Simulation summary

formula; space group; case; method; result; lab value
PbSb2O6-type calcium metaantimonate; -; -; PBE; "crystal density 5.03 g/cm³; cohesive energy of the solid 4.74 eV/atom"; -
sodium manganese(III) oxide; P21/m; -; r²SCAN+U+rVV10; crystal density 4.22 g/cm³; NaMnO2 (β, Pmmn): density 4.2 g/cm³
K2FeBeH6; P-3m1; -; r2SCAN; "crystal density 2.21 g/cm³; decomposition energy ΔEd (compound minus competing phases) -52 meV/atom; cohesive energy of the solid 2.74 eV/atom"; -
CsLi2FeF6; I4mm; -; r²SCAN+U; "crystal density 3.56 g/cm³; decomposition energy ΔEd (compound minus competing phases) 88 meV/atom"; -
FeB2O4; Pc; -; r²SCAN+U; "crystal density 3.90 g/cm³; decomposition energy ΔEd (compound minus competing phases) 45 meV/atom"; -
CsAgCdSe2; Cmme; -; r²SCAN+rVV10; "crystal density 5.62 g/cm³; decomposition energy ΔEd (compound minus competing phases) 8 meV/atom; cohesive energy of the solid 2.97 eV/atom"; -
Ba2NiH5; I4mm; -; r2SCAN; "crystal density 4.58 g/cm³; decomposition energy ΔEd (compound minus competing phases) 1 meV/atom; cohesive energy of the solid 3.08 eV/atom"; -
Ti3Ta2Al12Si3; I-4m2; no spin; PBE; "crystal density 4.94 g/cm³; cohesive energy of the solid 4.70 eV/atom; N(EF) 0.28 per eV per atom"; -
Li13Mg2Si3; P6/mmm; -; PBE; "crystal density 1.30 g/cm³; decomposition energy ΔEd (compound minus competing phases) 26 meV/atom; cohesive energy of the solid 2.28 eV/atom; N(EF) 0.22 per eV per atom"; -
K2FeO3; C2/c; -; r²SCAN+U; "crystal density 3.21 g/cm³; decomposition energy ΔEd (compound minus competing phases) 24 meV/atom"; -
La2Pd2In; P4/mbm; -; PBE; "crystal density 7.98 g/cm³; decomposition energy ΔEd (compound minus competing phases) -72 meV/atom; cohesive energy of the solid 4.48 eV/atom; N(EF) 0.66 per eV per atom"; -
TiVCr2C4; P-3m1; -; r2SCAN; "crystal density 5.87 g/cm³; decomposition energy ΔEd (compound minus competing phases) 107 meV/atom; cohesive energy of the solid 6.14 eV/atom; N(EF) 0.43 per eV per atom"; -
MgH2; Pmmm; -; r2SCAN; "crystal density 1.13 g/cm³; decomposition energy ΔEd (compound minus competing phases) 196 meV/atom; cohesive energy of the solid 2.20 eV/atom"; "MgH2 (P42/mnm): cohesive energy 658.3 kJ/mol, or 2.274 eV per atom (298.15 K, atomisation enthalpy at 298 K); MgH2 (tetragonal, P42/mnm): density 1.45 g/cm³ (298 K)"
ScNbO3; Imm2; -; r2SCAN; "crystal density 5.22 g/cm³; cohesive energy of the solid 6.97 eV/atom"; -
strontium nitride iodide; R-3m; -; r2SCAN; "crystal density 4.85 g/cm³; decomposition energy ΔEd (compound minus competing phases) -68 meV/atom; cohesive energy of the solid 3.71 eV/atom"; -
Zn2Ni3SbO8; R-3m; -; r2SCAN; "crystal density 6.20 g/cm³; decomposition energy ΔEd (compound minus competing phases) -32 meV/atom; cohesive energy of the solid 4.45 eV/atom; N(EF) 0.20 per eV per atom"; -
Tl3Bi2O4Br3; P4/mmm; -; r²SCAN+rVV10; "crystal density 8.57 g/cm³; decomposition energy ΔEd (compound minus competing phases) -6 meV/atom; cohesive energy of the solid 3.45 eV/atom"; -
LiMnTiO4; C2/c; -; r²SCAN+U; "crystal density 3.89 g/cm³; decomposition energy ΔEd (compound minus competing phases) 25 meV/atom"; -
SrLuCuS3; Cmcm; -; r2SCAN; "crystal density 5.55 g/cm³; decomposition energy ΔEd (compound minus competing phases) -46 meV/atom; cohesive energy of the solid 5.07 eV/atom"; -
magnesium iodate; P21; -; r²SCAN+rVV10; "crystal density 4.83 g/cm³; decomposition energy ΔEd (compound minus competing phases) -109 meV/atom; cohesive energy of the solid 3.46 eV/atom"; -
HP3-silicon(IV) sulfide; -; -; r2SCAN; "crystal density 2.28 g/cm³; decomposition energy ΔEd (compound minus competing phases) 20 meV/atom; cohesive energy of the solid 4.26 eV/atom"; "SiS2 (Ibam): cohesive energy 4.21 eV per atom (heats of formation); SiS2 (orthorhombic, Ibam): density 2.02 g/cm³"
Rb2O2; P42/mnm; -; r2SCAN; "crystal density 3.13 g/cm³; decomposition energy ΔEd (compound minus competing phases) 32 meV/atom; cohesive energy of the solid 2.89 eV/atom"; Rb2O2 (orthorhombic, Immm): density 3.65 g/cm³
Cs3KAu4; Pm-3m; -; PBE; "crystal density 5.22 g/cm³; decomposition energy ΔEd (compound minus competing phases) 30 meV/atom; cohesive energy of the solid 2.18 eV/atom"; -
NbMnBe; Imma; -; r2SCAN; "crystal density 6.69 g/cm³; decomposition energy ΔEd (compound minus competing phases) 2 meV/atom; cohesive energy of the solid 4.62 eV/atom; N(EF) 0.45 per eV per atom"; -